DFT results

Crystal	Symmetry	System	Theory	Result
Bi<sub>2</sub>AlPbLi	Pmmm	+3.6% biaxial strain in the (001) plane, other dimensions held	DFT (PBEsol)	strain energy 11.63 meV atom⁻¹; avg. in-plane stress (+ = tension) 1.523 GPa
Sn<sub>4</sub>Cu<sub>3</sub>Au<sub>4</sub>Pd	C2/m	-	PET-OMat-S (machine-learned potential)	G<sub>H</sub> 23.75 GPa; VRH Young's modulus 65.57 GPa; Poisson's ratio (Voigt–Reuss–Hill average) 0.381; polycrystalline longitudinal sound velocity 3.286 km/s; transverse elastic wave velocity in the polycrystal 1.442 km/s; Debye temperature Θ<sub>D</sub> from the average sound velocity 182.0 K